Simulation summary

DFT (PBEsol) predicts that a 4-atom Nb cluster on bare TiN(111), ending in Ti (lowest form found, unreacted with the surface) (remark: the same calculation in r2SCAN+rVV10 missed its lab check; includes a change of the slab's own moment; the slab's magnetism may be an artefact) has an E_b/n relative to isolated adatoms (positive = attractive) of 1.02 eV, an energy cost of splitting off one atom as an isolated adatom of 1.49 eV, an energy per atom relative to the bulk metal of 0.78 eV and a fragmentation energy into adsorbed clusters of 2 and 2 atoms of 0.88 eV. HSE06 ΔSCF on r²SCAN geometries predicts that a-In–Ga–Zn–O with cation ratio In:Ga:Zn = 5:1:6 (defect-free, melt-quenched sample 6) (remark: such values missed their lab check; a learned potential made the glass) has a mean O 1s − In 3d core-level binding energy difference minus that of crystalline In2O3 of -0.01 eV, a shift in the mean binding-energy separation (O 1s minus Ga 2p) with respect to crystalline β-Ga2O3 of -0.40 eV and a mean O 1s − Zn 2p core-level binding energy difference minus that of crystalline ZnO of -0.37 eV. DD-r²SCAN gives Au on Hf's site in HfZrO4 (Pc) (net spin 0 μB at charge -1 and 1 μB at charge -2) (remark: the host also self-traps holes; such values missed their lab check) a free-to-bound emission linewidth at 0 K (hole capture in charge state -2) of 0.59 eV. ωB97X-D3(BJ) gives the reactant complex of the gas-phase oxidative addition Cu(acac) + NH3 → CuH(acac)(NH2) (singlet; acac: acetylacetonate) a length of the N–H bond that is cleaved in the reaction of 1.02 Å, a Mayer bond order of the N–H bond broken in the reaction of 0.97, a Cu–N distance (bond formed in the reaction) of 1.97 Å, a Mayer bond index of the Cu-N bond that the reaction creates of 0.48, a Cu–H distance (bond formed in the reaction) of 2.41 Å and a Mayer bond index of the Cu-H bond that the reaction creates of 0.00. r²SCAN ΔSCF on r²SCAN+rVV10 geometries gives a C atom (in C5H7NiO2; bonded to 3 H and C; one of 2 alike) of the adsorbed product of the step O-H* + Ni(acac)2 → O-Ni(acac)* + Hacac on α-cristobalite SiO2(101) surface with 4.9 single silanol groups per nm² (surface coverage 0.61 nm⁻²) (remark: its lab check passed, but had no case like this; the product may have lower forms) a C 1s binding energy (referenced to the vacuum level of the adsorbate-free surface, calibrated to one measured line) of 290.77 eV. r²SCAN+rVV10 predicts that In ad-cluster of 6 atoms on Ir(111) (most stable isomer not lying flat on the surface) has a shortest In-In bond length in the cluster of 3.11 Å, a distance to the nearest surface Ir atom of 2.66 Å, a total Bader charge of the cluster of 2.23 e, a total Hirshfeld spin moment of the cluster of 0.0 μB and a cluster/support interaction energy with the isolated cluster kept at its adsorbed geometry (positive for attraction) of 13.31 eV. DFT (r2SCAN) gives a single Ga impurity atom in glassy SiOₓ with x = 1.75 (q = 0, average of the lowest-energy sites of the cells) (remark: the glass is a bond-switching model) a total spin moment M_tot of 1 μB. DFT (LDA) predicts that Ruddlesden-Popper Sr4Ti3O10 with 2 La and 2 Na substituting for Sr per 2 formula units (lowest arrangement found, stress-free, space group Pc, the ideal Ruddlesden-Popper cell's axes a ≤ b) (remark: not checked against measurements; the Ruddlesden-Popper cell can't hold tilts that may lower it; its symmetry isn't settled; includes local shifts around the defects) has a site-averaged Ti polar displacement δ_a of 0.002 Å, a mean polar off-centring of titanium along the b axis of 0.002 Å and a mean Ti polar displacement ⟨u_c⟩ of 0.036 Å.